Calculated properties

[optB88-vdW//rev-vdW-DF2] the reaction HCl* → Cl* + H* on Mo(321) precovered with 7.2 Cl per nm², 1.11 nm² cell (remark: not checked against measurements): ΔE_rxn (species adsorbed separately) = -1.93 eV
[PBE0-D3(BJ) on r²SCAN+rVV10 geometries] amorphous TeO2, reaction Te-O + HF → Te-F + H-O of one molecule with one Te-O bond, at one 2.22 Å bond picked for a low transition state, with the attacked Te bonded to 4 O, and the leaving O to 2 Te at an angle of 132° to the bond (remark: the same calculation in r2SCAN+rVV10 missed its lab check on reaction energies; a learned potential made the glass; other bonds change too; the molecule splits at another bond first): reaction energy relative to the gas-phase molecule and the pristine glass (negative = exothermic) = -0.40 eV
[RPBE//r²SCAN+rVV10] clean GaP(110), etch step (*Cl)(*PCl)GaCl2 → the surface without it + GaCl3(g) (GaCl3 leaving; once the site has reacted with 3 Cl2), 1.25 nm^2 surface supercell (remark: not checked against measurements): ΔE_rxn (to separated products) = -0.10 eV
[rev-vdW-DF2] reaction Ru(C2H5)Cp(CO)2* + H* → RuCp(CO)2* + C2H6* on Ru(10-11) (remark: this method puts whole depositions too far uphill): ΔE_rxn (species adsorbed separately) = -0.74 eV
[rev-vdW-DF2//r²SCAN+rVV10] bare Ge(001)-2×1 surface, reaction SiH2Cl2(g) → SiHCl2* + H* (dissociative adsorption; SiHCl2 goes to the B atom and H to the Ge atom) at the two atoms of one dimer (bare Ge and bare B), periodic surface cell, 2.56 nm² (remark: not checked against measurements; one fragment hasn't reached its own site; other bonds change too): overall reaction energy, from the separated reactants to the product = -1.44 eV
[rev-vdW-DF2] H loss from Ta(NH2)I3* to give Ta(NH)I3* and H* on the N-terminated (10-11) facet of epsilon-TaN (remark: this method puts whole depositions too far uphill; a pose with a barely broken bond is lower): ΔE_rxn (species adsorbed separately) = -0.04 eV
[RPBE//r²SCAN+rVV10] surface-fluorinated monoclinic HfO2(-111) (F coverage: 18.3 atoms/nm²), ligand transfer F* + PCl3 → Cl* + PFCl2, which hands Cl to a top Hf atom (originally bonded to 5 F and 3 O), 1.31 nm^2 surface supercell (remark: not checked against measurements; other bonds change too; the product has a lower form; the starting site has a lower form; the surface is metastable, as it has a lower form): net reaction energy including product desorption, relative to the separated reactants = 1.35 eV, E_des(product) = -0.17 eV
[optB88-vdW//rev-vdW-DF2] the reaction Al(N(CH3)3)* → Al* + N(CH3)3* on Rh(111) precovered with 9.9 AlCl per nm², 1.01 nm² cell (remark: this method puts whole depositions too far uphill; the surface itself rearranges; the layer rearranges into a higher form than its reference, and a lower one may exist; an adsorbed state may be short-lived): ΔE_rxn (species adsorbed separately) = -0.21 eV
[rev-vdW-DF2] reaction Al(N(CH3)2)2Cl* → Al(N(CH3)2)Cl* + N(CH3)2* on Al-terminated D023-ZrAl3(110) (remark: this method puts whole depositions too far uphill): ΔE_rxn (species adsorbed separately) = -0.31 eV
[r²SCAN+rVV10//rev-vdW-DF2] splitting of surface-bound SiClN(C(CH3)(NCH3))(CH3) into surface-bound SiN(C(CH3)(NCH3))(CH3) and one chlorine adatom on the CoSi2(110) face terminated by both cobalt and silicon (remark: not checked against measurements): ΔE_rxn (species adsorbed separately) = -0.45 eV
[rev-vdW-DF2 on r²SCAN+rVV10 geometries] hydrogenated amorphous silicon carbon nitride (SiCN:H) with 21 at.% H (model composition Si46N32C26H28), reaction Si-C + H2 → Si-H + H-C of one molecule with one Si-C bond, single site selected for a low product, r(Si–C) = 1.9 Å, 2 N + 2 C on the attacked Si, 3 Si on the leaving C, angles to the bond 110°/117° (remark: the same calculation in r2SCAN+rVV10 missed its lab check on reaction energies; the glass is a bond-switching model; other bonds change too; this glass's gap and easiest reactions may be those of defects): reaction energy relative to the gas-phase molecule and the pristine glass (negative = exothermic) = -1.28 eV
[rev-vdW-DF2 on r²SCAN+rVV10 geometries] amorphous phase of GeO2, reaction Ge-O + NH3 → Ge-NH2 + H-O of one molecule with one Ge-O bond, typical single bond of 1.76 Å, target Ge with first-shell O at 1.76, 1.76, 1.76 and 1.77 Å, departing O bonded to 2 Ge, making 126° with the bond (remark: the same calculation in r2SCAN+rVV10 missed its lab check on reaction energies; a learned potential made the glass; other bonds change too; includes a lasting rearrangement of the glass): reaction energy relative to the gas-phase molecule and the pristine glass (negative = exothermic) = -0.10 eV
[r²SCAN+rVV10//rev-vdW-DF2] the reaction C6H6* → CHCHCHCHCHCH* on Ir(100) (remark: not checked against measurements): ΔE_rxn (species adsorbed separately) = 0.19 eV
[r²SCAN+rVV10//rev-vdW-DF2] the reaction MoO2I* → MoO2* + I* on Mo/Si-terminated tetragonal MoSi2(110) (remark: this method puts whole depositions too far uphill): ΔE_rxn (species adsorbed separately) = 0.17 eV
[RPBE//rev-vdW-DF2] the reaction Al(CH3CH(CH2)CH3)2* + CuCl* → Al(CH3CH(CH2)CH3)2Cl* + Cu* on Al/Cu-terminated θ-CuAl2(101) (remark: this method puts whole depositions too far uphill): ΔE_rxn (species adsorbed separately) = -0.21 eV
[r²SCAN+rVV10] β-Si3N4(0001) (NH2: 6.0/nm², NH: 6.0/nm²), reaction N-SiH(NMe2)2* + N → N-SiH(NMe2)(NMeCH2)* + NH (hydrogen abstraction by a radical; following N-H* + SiH(NMe2)3 → N-SiH(NMe2)2* + HNMe2; the grafted Si is bonded to one NH of the surface), slab area 1.50 nm² per cell (remark: not checked against measurements): energy of the separated products relative to the separated reactants = 0.40 eV, energy of the adsorbed products relative to the separated reactants, prior to desorption = 0.01 eV, ΔE_des (gaseous product) = 0.39 eV